DFT results

Q: What does r2SCAN+rVV10 give for HfSnPt2S8 (P2/m) (on the lattice of TiSnPt2S8)?
A: The density of electronic states g(E) within roughly 0.4 eV on either side of the Fermi level is 0.169 states/eV per atom, the VRH shear modulus G is 31.22 GPa, the isotropic Young's modulus in the Voigt–Reuss–Hill (VRH) scheme is 78.54 GPa and the ν_H is 0.258.

Task: estimate the GGA-PBEsol result for GaCoF6 (R-3) (on the lattice of CrCoF6).
Answer: net spin moment 0.50 Bohr magnetons per atom

Task: estimate the r2SCAN+D3(BJ) result for NbSI2 (C2) (remark: doubtful).
Answer: conduction-band effective mass 0.57 m0

Task: estimate the r2SCAN-L result for B2SbAs (Cm) (+3% uniaxial strain along [100], other dimensions held).
Answer: direction-averaged hole mass m_h (harmonic mean) 0.284 m0, elastic strain energy 10.88 meV/atom and uniaxial stress (+ tensile, − compressive) 7.236 GPa

Task: estimate the GGA-PBEsol result for Bi3SbV4O16 (P2) (under biaxial strain of +0.8% in the (100) plane) (remark: doubtful).
Answer: direction-averaged hole mass m_h (harmonic mean) 1.280 m0

Q: What does MACE-MPA-0 (machine-learned potential) give for La3Li2Sn2 (Immm) (remark: without LO-TO splitting)?
A: The ω_max(Γ) is 378 cm⁻¹.

Task: estimate the LDA result for C16H6S6 (C2/c) (at 3 GPa).
Answer: direction-averaged hole mass m_h (harmonic mean) 0.960 m0

Q: What does SevenNet-0 (machine-learned potential) give for BeCu2GeS4 (Ama2)?
A: The volume per atom is 17.7 Å3/atom.

Q: What does r2SCAN-L give for ScHfAu4 (C2/m)?
A: The density of electronic states g(E) within roughly 0.2 eV on either side of the Fermi level is 0.227 states/eV per atom.

Q: What does vdW-DF2 give for HfSbO4 (C2/m)?
A: The volume per atom is 15.4 Å3/atom.

Task: estimate the HSE03 result for FeCoPd4Ni10 (C2/m) (-1% uniaxial strain along [010]).
Answer: theoretical energy band gap 0.00 eV

Q: What does PET-OMat-S (machine-learned potential) give for K2PdCu2Cl8 (C2/m)?
A: The lowest zone-centre optic mode frequency (negative when imaginary) is -79.33 cm⁻¹.

Q: What does PET-OMat-S (machine-learned potential) give for V3Co2Ga3 (P-62m) (remark: without LO-TO splitting)?
A: The ω_max(Γ) is 286 cm⁻¹.

Task: estimate the r2SCAN+SOC result for Ti2Cu2WRu3 (P4mm) (with the lattice vectors of Ta2Ti2WRu3).
Answer: density of electronic states g(E) within roughly 0.2 eV on either side of the Fermi level 0.660 states/eV per atom

Task: estimate the SCAN result for Ba2ZrPbO6 (P4/mmm).
Answer: stiffness matrix element C33 275.3 GPa, stiffness matrix element C44 77.72 GPa, ν_H 0.253, polycrystalline longitudinal sound velocity 5.987 km s⁻¹, S-wave velocity of the polycrystalline material 3.443 km s⁻¹ and Debye temperature derived from elastic moduli 459.2 K

Q: What does SG4 give for LuHfIn (P4/nmm)?
A: The volume per atom is 24.4 Å3/atom.